DFT results

Calculations on a neutral Nd-on-Rh antisite in NdRh2Si2 in I4/mmm (25-atom simulation cell) with DFT-PBE yield a density of states within about 0.4 eV of the Fermi energy of 0.446 states/eV per atom.
With LAK, we obtain for a Sb-on-Ti substitution in dolomite-type BaB2TiO6 (sublattice concentration 1/4) (remark: doubtful: it includes the strain energy of another functional's geometry) a substitution energy of 7.0 eV.
With revPBE, we obtain for the (001) facet of TiGeSi in C2/c (8.6 Å thick film) a density of states within about 0.2 eV of the Fermi energy of 0.802 states/eV per atom.
With DFT-PBEsol, we obtain for Hg2SSe in Cm a shortest interatomic distance of 2.556 Å.
Calculations on L10 TiGa in P4/mmm with revPBE yield a density of states within about 0.2 eV of the Fermi energy of 0.691 states/eV per atom and an avg. Fermi velocity v_F of 4.272 10⁵ m/s.
With r²SCAN+rVV10, we obtain for a Hg-on-In substitution in YScInN3 in Imm2 (-1% biaxial strain in the (100) plane, 1/5 doping) (remark: doubtful) a total spin moment m_s of the cell of 0.979 Bohr magnetons.
Calculations on a 2D sheet of HfSn2S6 in C2/m (1 layer thick) with PBE+D3(BJ) yield a VBM depth below vacuum of 6.6 eV.
Calculations on the (11-20) facet of PdInSn in P3m1 (6.8 Å thick film) with revPBE (remark: doubtful: it includes the strain energy of another functional's geometry) yield a surface energy σ of 0.5 J m-2.
Calculations on a Si-on-In substitution in InBP2 in R3m (sublattice concentration 1/7) with PET-OMat-S (machine-learned potential) yield a substitution energy of -0.9 eV.
Calculations on the (100) surface of Ga6P3Sb2As in C2 (18.4 Å film) with HSE06@PBE yield a calculated electronic band gap of 1.3 eV.
With DFT-r2SCAN, we obtain for Au substituting for Cu in CaCuP in P63/mmc (1 in 8) a length of lattice vector a of 4.043 Å, a c lattice constant of 7.906 Å, a mean distance between the dopant and its 3 nearest neighbours of 2.445 Å and a volume change per atom of 1.816 %.
With DFT-PBEsol, we obtain for the (110) facet of Heusler MnNi2Sb in Fm-3m (8.4 Å thick film) a mean distance to the closest neighbouring atom of 2.497 Å, a film thickness (nucleus to nucleus) of 7.188 Å and a shortest interatomic distance of 2.451 Å.
Calculations on WSiC2 in P63mc with DFT-PBE yield a cell volume per atom of 12 Å³/atom.
With optB88-vdW, we obtain for a neutral Ti monovacancy (next to 3 C and 3 N) in Ti4CN3 in R-3m (32-atom supercell, referenced to the pure elements) (remark: doubtful: it includes the strain energy of another functional's geometry) a defect formation energy of 5.5 eV.
With DFT-PBE, we obtain for a (110)-oriented film of SnSeS (slab thickness ca. 8 Å, Miller indices {100} in the underlying cubic lattice, Te substitution at the outermost S positions) a VBM depth below vacuum of 5.5 eV.
Calculations on a (0001) film of Li3Bi (about 8 Å thick, with K for the outermost Li) with DFT-PBE yield an electron work function of 1.8 eV.